First-principles data

Q: What does r2SCAN+rVV10 give for a neutral Ga atom on Si's site in adsorbate-free 2×1-reconstructed Si(001) surface in a 4-dimer simulation cell (A = 1.18 nm² per surface cell)?
A: The average Ga–host bond length for Ga in the sixth atomic layer is 2.39 Å and the mean length of the Ga atom's bonds to the host (in the ninth atomic layer) is 2.38 Å.